DFT results

Hf₂V₃Co in R-3m, neutral Co vacancy, pure-element reservoirs, 24-atom supercell
functional: r2SCAN
E_form: 3.88 eV

SrGa₆ in P4/mmm, Hg dopant on a Ga site (3-fold site), site fraction 1/24
functional: PBEsol+D3
density of states N(E) averaged over approximately E_F ± 0.4 eV: 0.306 states/eV per atom

Ga4Al3P2As5 in R3m, Si substituting for Ga (site 3 of 4), 1 in 12
functional: SCAN+rVV10
calculated maximum bandgap in the neighbourhood of the Fermi energy: 1.123 eV
calculated E_gap (HOMO-LUMO): 0.000 eV

Y₅AgCu₂ in I4/mcm, neutral Cu interstitial, 32-atom supercell
functional: HSE06
density of states N(E) averaged over approximately E_F ± 0.4 eV: 0.871 states/eV per atom

Mg₃Ru₃Ga₂B in P31m, Pb dopant on a Mg site, site fraction 1/9
functional: optB88-vdW
density of states N(E) averaged over approximately E_F ± 0.4 eV: 0.425 states/eV per atom

La₄Fe₄Si₃Ge₅ in Cm
functional: HISS
density of states N(E) averaged over approximately E_F ± 0.4 eV: 0.340 states/eV per atom

Sc₂Zn₂O₅ in P-3m1, neutral Zn vacancy, pure-element reservoirs, 36-atom supercell
functional: PBEsol
E_form: 4.78 eV

MnFe₃Co₂ in Cmmm
functional: PBEsol
remark: without LO-TO splitting
top zone-centre optical mode: 312 1/cm

Ti₃VCo₄(110) surface in P4/mmm, 10.4 Å thick film
functional: PBEsol
magnetization M: 0.24 μB per atom

ordered ScTe₀.₅Se₀.₅ in P-6m2
functional: PBEsol
density of states N(E) averaged over approximately E_F ± 0.2 eV: 0.704 states/eV per atom
mean carrier speed at the Fermi energy: 3.052 10⁵ m/s
Hill-averaged shear modulus G_H: 44.95 GPa
VRH Young's modulus: 113.4 GPa
C11: 115.8 GPa
C12: 40.27 GPa

NpCo₂ in Fd-3m, neutral Np vacancy, Np-rich environment, 24 atoms per supercell
functional: PET-OMat-S (machine-learned potential)
E_form: 1.45 eV

MnAgCuAl in F-43m
functional: PBEsol
volume per atom: 14.1 Å³ per atom

Sc2IrPd3Si4 in C222, In substituting for Pd (4-fold site), 1 in 9
functional: HSE06
density of states N(E) averaged over approximately E_F ± 0.4 eV: 0.329 states/eV per atom

MgNi₄P₂(11-20) surface in R-3m, 9.4 Å thick film
functional: r2SCAN
electron work function: 4.70 eV

Pd4Cu3In2 in C2/m
functional: HSEsol
volume per atom: 14.6 Å³ per atom

D022 niobium trialuminide, Ta dopant on an Al site (site 2 of 2), site fraction 1/27
functional: r2SCAN+SOC
density of states N(E) averaged over approximately E_F ± 0.4 eV: 0.257 states/eV per atom